First-principles data

titanium monohydride (TiH) (space group Ibam); DFT (r2SCAN); volume per atom: 9.9 Å^3/atom
Mg2TeS (space group I-42d); DD-RSH-CAM with spin-orbit coupling; theoretical DD-RSH-CAM E$_g$(min. direct) − E$_g$(fundamental): 0.00 eV